Computed values

Cu3PtMg4 (#123) by DFT (PBEsol) => density of states N(E) averaged over approximately E_F ± 0.2 eV 0.304 states/eV per atom, polycrystalline shear modulus in the Voigt-Reuss-Hill approximation 41.11 GPa, VRH Young's modulus 106.8 GPa, c11 169.2 GPa, c12 18.64 GPa, c13 77.21 GPa
Fe3CaO4 (#221), 120-degree spin ordering by DFT (PBEsol) => density of states N(E) averaged over approximately E_F ± 0.2 eV 0.944 states/eV per atom, largest single-site spin moment (m_max) 3.363 μB, energy relative to the FM-initialized state 153.4 meV per Fe atom
Ga4Rh2Sc (#166) by r2SCAN+rVV10 => density of states N(E) averaged over approximately E_F ± 0.2 eV 0.439 states/eV per atom
Ni3Pd7 (#12) by DFT (PBEsol) => density of states N(E) averaged over approximately E_F ± 0.2 eV 1.674 states/eV per atom, DOS spin polarization near E_F -59.01 %, largest single-site spin moment (m_max) 0.830 μB